Simulation summary

| Formula | Space group | Theory | Result |
|---|---|---|---|
| Cs3SbSeS3 | R3c | r²SCAN+rVV10 | average Bader volume of Cs 38.8 Å^3; average Bader volume of Sb 20.1 Å^3; average Bader volume of Se 42.5 Å^3; average Bader volume of S 37.5 Å^3 |
| RbCu$_{2}$HgCl$_{6}$ | P$\bar{1}$ | r²SCAN+U+rVV10 | average Bader volume of Rb 27.6 Å^3; average Bader volume of Cu 12.4 Å^3; average Bader volume of Hg 23.6 Å^3; average Bader volume of Cl 28.3 Å^3 |
| YPt2Al5 | Immm | r2SCAN meta-GGA | average Bader volume of Y 16.4 Å^3; average Bader volume of Pt 37.5 Å^3; average Bader volume of Al 10.2 Å^3 |
| La$_{3}$Co$_{2}$Si$_{4}$ | C2/m | r2SCAN meta-GGA | average Bader volume of La 22.1 Å^3; average Bader volume of Co 15.4 Å^3; average Bader volume of Si 21.0 Å^3 |
| Ca$_{2}$GaN | Cmcm | r2SCAN meta-GGA | average Bader volume of Ca 14.3 Å^3; average Bader volume of Ga 32.5 Å^3; average Bader volume of N 20.2 Å^3 |
| La$_{2}$YIr$_{9}$ | R$\bar{3}$m | r2SCAN meta-GGA | average Bader volume of La 18.9 Å^3; average Bader volume of Y 14.5 Å^3; average Bader volume of Ir 18.5 Å^3 |
| Hf$_{5}$NiRu$_{4}$ | P4/mmm | r2SCAN meta-GGA | average Bader volume of Hf 13.1 Å^3; average Bader volume of Ni 17.4 Å^3; average Bader volume of Ru 21.0 Å^3 |
| Ag2HgBr3Cl | Cm | r²SCAN+rVV10 | average Bader volume of Ag 19.5 Å^3; average Bader volume of Hg 21.4 Å^3; average Bader volume of Br 31.2 Å^3; average Bader volume of Cl 28.3 Å^3 |
| LaY$_{8}$ | Fmm2 | r2SCAN meta-GGA | average Bader volume of La 39.8 Å^3; average Bader volume of Y 33.0 Å^3 |
| Sc$_{4}$Mo$_{3}$ | Cmme | r2SCAN meta-GGA | average Bader volume of Sc 14.4 Å^3; average Bader volume of Mo 27.9 Å^3 |
| Li2ScPuSe4 | P2/m | r2SCAN meta-GGA | average Bader volume of Li 4.1 Å^3; average Bader volume of Sc 11.1 Å^3; average Bader volume of Pu 20.7 Å^3; average Bader volume of Se 35.1 Å^3 |
| SrGa$_{2}$Al$_{3}$ | C2/m | r2SCAN meta-GGA | average Bader volume of Sr 20.1 Å^3; average Bader volume of Ga 29.0 Å^3; average Bader volume of Al 15.5 Å^3 |
| Ni$_{2}$Pd$_{9}$Bi | P4/mmm | r2SCAN meta-GGA | average Bader volume of Ni 11.5 Å^3; average Bader volume of Pd 15.7 Å^3; average Bader volume of Bi 18.1 Å^3 |
| Ca$_{2}$CoPt$_{4}$Ge$_{3}$ | P$\bar{4}$m2 | r2SCAN meta-GGA | average Bader volume of Ca 13.2 Å^3; average Bader volume of Co 13.0 Å^3; average Bader volume of Pt 23.7 Å^3; average Bader volume of Ge 16.0 Å^3 |
| Cs$_{2}$YCuBr$_{6}$ | Fm$\bar{3}$m | r²SCAN+rVV10 | average Bader volume of Cs 37.7 Å^3; average Bader volume of Y 14.6 Å^3; average Bader volume of Cu 13.1 Å^3; average Bader volume of Br 36.3 Å^3 |
| Cs$_{4}$Fe$_{2}$O$_{5}$ | C2/c | r²SCAN+U | average Bader volume of Cs 34.0 Å^3; average Bader volume of Fe 10.2 Å^3; average Bader volume of O 17.9 Å^3 |